Crystal	Case	Functional	Bond length C-H [Å]	Bond length C-C [Å]	Bond length C-S [Å]	Height above the adsorbate-free surface's top heavy atom [Å]
low-cristobalite SiO2 (101) facet terminated by single silanols at 4.9/nm²	C atom (in a molecule with no bond to the surface; bonded to 2 H, C and S) of intact adsorbed BuSH, coverage 0.61 per nm²	r2SCAN+rVV10	1.09	1.52	1.83	1.9